Simulation summary

HfCl4 adsorbed on amorphous SiO2 with 4.1 Si-CH3 per nm², coverage 0.69 per nm², intact by r²SCAN+rVV10 (remark: one small patch, and a learned potential made the glass; at best metastable, as a reacted form is lower in r2SCAN+rVV10) -> deformation energy of the surface 0.30 eV, deformation energy of the adsorbate 0.94 eV, interaction energy of the deformed adsorbate and surface -2.17 eV, nonlocal dispersion term of the adsorption energy -0.43 eV, zero-point energy change on adsorption 0.02 eV, highest harmonic wavenumber of the adsorbate 370 cm-1
HfCl4 adsorbed on Si(100)-(2×1), with one Cl on each dimer atom, coverage 0.85 per nm², intact by r²SCAN+rVV10 -> deformation energy of the surface 0.00 eV, deformation energy of the adsorbate 0.01 eV, interaction energy of the deformed adsorbate and surface -0.35 eV, nonlocal dispersion term of the adsorption energy -0.25 eV, zero-point energy change on adsorption 0.01 eV, highest harmonic wavenumber of the adsorbate 397 cm-1
Zr(NMe2)4 adsorbed on Si0.5Ge0.5(100)-(2×1), with one H on each dimer atom, coverage 0.82 per nm², intact by r²SCAN+rVV10 (remark: one random arrangement of the alloy) -> deformation energy of the surface 0.01 eV, deformation energy of the adsorbate 0.03 eV, interaction energy of the deformed adsorbate and surface -0.71 eV, nonlocal dispersion term of the adsorption energy -0.54 eV
HfCp2Me2 adsorbed on hydroxylated α-Al2O3(0001), with 15.3 bridging OH per nm², molecular adsorption, coverage 0.73 nm⁻² by r²SCAN+rVV10 -> deformation energy of the surface 0.04 eV, deformation energy of the adsorbate 0.02 eV, interaction energy of the deformed adsorbate and surface -0.98 eV, nonlocal dispersion term of the adsorption energy -0.53 eV
acetic acid adsorbed on amorphous HfO2 with 6.7 F per nm², molecular adsorption, coverage 0.84 nm⁻² by r²SCAN+rVV10 (remark: one small patch, and a learned potential made the glass; the surface is metastable, as it has a lower form; at best metastable, as a reacted form is lower in r2SCAN+rVV10; a bond of the surface opens) -> deformation energy of the surface 0.46 eV, deformation energy of the adsorbate 0.16 eV, interaction energy of the deformed adsorbate and surface -2.28 eV, nonlocal dispersion term of the adsorption energy -0.20 eV
SiH4 on O-terminated TiN(111), with a full O layer occupying the next N layer's sites, molecular adsorption, coverage 1.08 nm⁻² by r²SCAN+rVV10 (remark: an idealized termination) -> deformation energy of the surface 0.00 eV, deformation energy of the adsorbate 0.00 eV, interaction energy of the deformed adsorbate and surface -0.21 eV, nonlocal dispersion term of the adsorption energy -0.15 eV, zero-point energy change on adsorption 0.03 eV, highest harmonic wavenumber of the adsorbate 2234 cm-1
atomic O adsorbed on β-Si3N4(0001) with 6.0 Si-H and 6.0 NH per nm², coverage 0.67 per nm² by r²SCAN+rVV10 (remark: at best metastable, as a reacted form is lower in r2SCAN+rVV10; a bond of the surface opens) -> deformation energy of the surface 3.67 eV, interaction energy of the deformed adsorbate and surface -6.28 eV, nonlocal dispersion term of the adsorption energy -0.10 eV, zero-point energy change on adsorption 0.10 eV, highest harmonic wavenumber of the adsorbate 1096 cm-1
H2S adsorbed on θ-TaN(0001), with a full layer of NH in the places of the next N, coverage 1.12 per nm², intact by r²SCAN+rVV10 (remark: an idealized termination) -> deformation energy of the surface 0.03 eV, deformation energy of the adsorbate 0.00 eV, interaction energy of the deformed adsorbate and surface -0.29 eV, nonlocal dispersion term of the adsorption energy -0.15 eV, zero-point energy change on adsorption 0.04 eV, highest harmonic wavenumber of the adsorbate 2695 cm-1
Si2H6 adsorbed on Ru(0001), with a full layer of H in fcc hollows, coverage 0.99 per nm², intact by r²SCAN+rVV10 -> deformation energy of the surface 0.00 eV, deformation energy of the adsorbate 0.05 eV, interaction energy of the deformed adsorbate and surface -0.37 eV, nonlocal dispersion term of the adsorption energy -0.28 eV
phenol adsorbed on bare Ir(111), coverage 0.98 per nm², intact by r²SCAN+rVV10 -> deformation energy of the surface 0.40 eV, deformation energy of the adsorbate 1.98 eV, interaction energy of the deformed adsorbate and surface -4.87 eV, nonlocal dispersion term of the adsorption energy -0.84 eV
N2H4 adsorbed on hydroxylated monoclinic ZrO2(-111), with 4.5 bridging OH per nm², coverage 0.75 per nm², intact by r²SCAN+rVV10 -> deformation energy of the surface 0.16 eV, deformation energy of the adsorbate 0.07 eV, interaction energy of the deformed adsorbate and surface -1.63 eV, nonlocal dispersion term of the adsorption energy -0.23 eV, zero-point energy change on adsorption 0.09 eV, highest harmonic wavenumber of the adsorbate 3540 cm-1
H2O on the chlorinated rutile TiO2(110) surface carrying 2.6 terminal and 2.6 bridging Cl atoms per nm², molecular adsorption, coverage 0.87 nm⁻² by r²SCAN+rVV10 -> deformation energy of the surface 0.30 eV, deformation energy of the adsorbate 0.02 eV, interaction energy of the deformed adsorbate and surface -1.66 eV, nonlocal dispersion term of the adsorption energy -0.18 eV, zero-point energy change on adsorption 0.12 eV, highest harmonic wavenumber of the adsorbate 3630 cm-1
CH4 adsorbed on a free monolayer of WSe2, coverage 0.66 per nm², intact by r²SCAN+rVV10 -> deformation energy of the surface 0.00 eV, deformation energy of the adsorbate 0.00 eV, interaction energy of the deformed adsorbate and surface -0.12 eV, nonlocal dispersion term of the adsorption energy -0.09 eV, zero-point energy change on adsorption 0.02 eV, highest harmonic wavenumber of the adsorbate 3144 cm-1
F2 on a fluorinated β-Ga2O3(010) slab with 2.9 terminal and 8.7 bridging F per square nanometre, molecular adsorption, coverage 0.73 nm⁻² by r²SCAN+rVV10 (remark: the surface is metastable, as it has a lower form; at best metastable, as a reacted form is lower in r2SCAN+rVV10) -> deformation energy of the surface 0.04 eV, deformation energy of the adsorbate 0.03 eV, interaction energy of the deformed adsorbate and surface -0.45 eV, nonlocal dispersion term of the adsorption energy -0.15 eV, zero-point energy change on adsorption 0.03 eV, highest harmonic wavenumber of the adsorbate 824 cm-1
SiMe3(NMe2) adsorbed on Ge(100)-(2×1), with one H on each dimer atom, molecular adsorption, coverage 0.78 nm⁻² by r²SCAN+rVV10 -> deformation energy of the surface 0.00 eV, deformation energy of the adsorbate 0.02 eV, interaction energy of the deformed adsorbate and surface -0.49 eV, nonlocal dispersion term of the adsorption energy -0.35 eV